AgNa2YCl6 (R3) was studied in SOGGA11-X, where its theoretical smallest direct gap equals 7.554 eV. Within HSE03, Ta3Mo (Immm) (at the lattice parameters of Zr3Mo) (remark: without LO-TO splitting) is found to have a top optical phonon of 162 cm-1. FeNiPd7 (Fmm2) was studied in r²SCAN+rVV10, where its volume equals 14.1 Å³/atom. Within HSE12s, Cr2Pd (P4/nmm) (at 2 GPa) is found to have a lowest optical phonon at the zone centre (negative if imaginary) of 102.7 cm⁻¹. Rb4Li2BiSb (Amm2) (+1.5% uniaxial strain along [001]) was studied in r2SCAN, where its energy relative to the unstrained cell equals 0.471 meV/atom and its uniaxial stress, positive in tension equals 0.248 GPa. Within WC, Hf2NbAg (P4/mmm) is found to have a density of states within about 0.2 eV of the Fermi level of 0.999 states/eV per atom and a mean Fermi velocity of 3.712 10⁵ m/s. PtSe (P42/mmc) was studied in PET-MAD-S 1.6 (machine-learned potential), where its highest zone-centre vibration of the computed cell equals 295.0 cm⁻¹. V2PdN (R3m) was studied in PET-OMAD-S (machine-learned potential) (remark: without LO-TO splitting), where its top optical phonon equals 609 cm-1. Within r2SCAN, Mg3Pd4Al2 (P-3m1) is found to have a lattice constant a of 4.370 Å, a lattice constant c of 8.376 Å, a density of 6.623 g/cm³ and a mean distance to the nearest neighbour of 2.661 Å. HfSc3Ta4Ga4 (I4mm) was studied in r2SCAN (remark: doubtful), where its energy of mixing from ScTaGa and HfTaGa in the P4/nmm structure equals 10.71 meV/atom. Within PET-OMat-S (machine-learned potential), Li3AgBr3I (Cm) is found to have a lowest optical phonon at the zone centre (negative if imaginary) of 38.95 cm⁻¹. Within optB88-vdW, Rb4KH5 (R-3m) is found to have an energy of formation of -0.16 eV/atom. Hg3Se2Te (P3m1) was studied in r2SCAN, where its energy of formation equals -0.22 eV/atom. CsCu2Cl2I (P21/m) was studied in DD-RSH-CAM, where its theoretical band gap equals 5.42 eV. Al4BP5 (R3m) was studied in GFN1-xTB (tight binding), where its bulk modulus equals 81 GPa. Within r2SCAN, Ti6Ge2Si (P-62m) is found to have a density of states within about 0.2 eV of the Fermi level of 0.498 states/eV per atom. Within PET-OMat-S (machine-learned potential), YScV2O8 (I-4) is found to have a shear modulus (Hill average) of 51.69 GPa, a Young's modulus (Hill average) of 138.8 GPa, a highest zone-centre vibration of the computed cell of 797.8 cm⁻¹, a Poisson's ratio (Hill average) of 0.342, a longitudinal speed of sound in a polycrystal of 7.018 km/s and a transverse speed of sound in a polycrystal of 3.437 km/s. Within PET-OMat-S (machine-learned potential), Zr5Ni3 (P4/mmm) (on the lattice of Ti5Ni3) (remark: without LO-TO splitting) is found to have a top optical phonon of 290 cm-1. Within SevenNet-0 (machine-learned potential), Ru2NiAl3 (P-3m1) (+3% (0001) biaxial strain) is found to have a volume of 13.6 Å³/atom. Within PBEsol, KBaAs (P63/mmc) is found to have a volume of 32.2 Å³/atom. Within WC, Sc2RuNi (Fm-3m) is found to have an elastic constant C44 of 61.23 GPa, a Poisson's ratio (Hill average) of 0.314, a longitudinal speed of sound in a polycrystal of 5.734 km/s, a transverse speed of sound in a polycrystal of 2.987 km/s and an elastic Debye temperature of 398.4 K. Within HSE06, Cs3RbAu2P2 (Pm) (remark: without LO-TO splitting) is found to have a top optical phonon of 292 cm-1. Cd2Zn5S4Se3 (R3m) was studied in PBEsol, where its elastic constant C13 equals 42.67 GPa, its elastic constant C33 equals 126.1 GPa, its elastic constant C44 equals 20.68 GPa, its Poisson's ratio (Hill average) equals 0.331, its longitudinal speed of sound in a polycrystal equals 4.489 km/s and its transverse speed of sound in a polycrystal equals 2.259 km/s. Within MS1, Hf2Nb4CN5 (P3m1) is found to have a density of states within about 0.4 eV of the Fermi level of 0.361 states/eV per atom. double perovskite Ba2YSbO6 (Fm-3m) was studied in HSE06, where its energy of formation equals -2.76 eV/atom. Sn2GeSi (C2) was studied in HSE06, where its energy of formation equals 0.08 eV/atom. Within r2SCAN, Ta2NbB4 (Immm) (at the lattice parameters of Ta2VB4) is found to have a theoretical band gap of 0.00 eV. Within HSE06, Fe3Co4Ge (P4/mmm) (at 4 GPa) is found to have a lowest optical phonon at the zone centre (negative if imaginary) of 173.1 cm⁻¹. TiSi4C5 (Imm2) was studied in r2SCAN (remark: doubtful), where its hole mass (harmonic mean over directions) equals 0.904 m_e. Within M05-2X, SiSn (Pnnm) is found to have a theoretical band gap of 2.42 eV. Within vdW-DF-C09, Y2Rh (Fm-3m) is found to have a lowest optical phonon at the zone centre (negative if imaginary) of 147.3 cm⁻¹. KAu2SbSe4 (I-42m) (on the lattice of KAg2SbSe4) was studied in r2SCAN, where its density of states within about 0.2 eV of the Fermi level equals 0.164 states/eV per atom.